Simulation summary

According to revPBE, orthorhombic CrNbS₄ in Cmmm (alternating spin-up and spin-down (110) planes) has a net magnetization of 0.00 μ_B/atom.

At the EAM (force field) level, TiCoCu in Imma shows a softest optical mode frequency at q = 0 (negative if unstable) of 60.14 cm⁻¹.

According to r²SCAN, monoclinic NiZn₂O₃ in Cm (remark: not the ground state) has a largest local magnetic moment (spin contribution) of 1.646 Bohr magnetons.

At the MACE-MPA-0 (machine-learned potential) level, tetragonal Cu₆InSn in P4/mmm shows a C44 of 49.49 GPa, a Poisson's ratio νH in the Hill approximation of 0.342, a polycrystalline P-wave velocity of 4.292 km/s, a shear sound speed (polycrystalline) of 2.103 km/s and a θD from the mean sound velocity of 289.0 K.

According to r²SCAN, tetragonal ZrTi₄N₅ in I4/m has a cell volume per atom of 10.1 Å3/atom.

According to GGA-PBE, hexagonal Mn₅Ga₃B in P6₃/mcm has a cell volume per atom of 12.4 Å3/atom.

According to GGA-PBE, CrSi2 in P6422 (-0.75% biaxial strain in the (0001) plane) has a softest optical mode frequency at q = 0 (negative if unstable) of 203.4 cm⁻¹.

According to r2SCAN+SOC, monoclinic TaNbW₂ in P2/m has a DOS within ~0.2 eV of EF of 0.686 states/eV per atom and a mean Fermi speed of 5.690 10⁵ m/s.

At the MACE-MPA-0 (machine-learned potential) level, orthorhombic MoMnNi₂ in Pmmm (remark: not the ground state) shows a cell volume per atom of 12.5 Å3/atom.

At the HSE06@PBE level, monoclinic Ga₅AlP₆ in Pm shows a computed band gap of 2.34 eV.

At the GGA-PBE level, orthorhombic TiSiO₄ in Cmmm (+0.8% equibiaxial strain in (001)) shows a cell volume per atom of 9.5 Å3/atom.

At the SevenNet-l3i5 (machine-learned potential) level, tetragonal La₂ScAlO₆ in P4/mmm (under 2.5 GPa pressure) shows a cell volume per atom of 12.0 Å3/atom.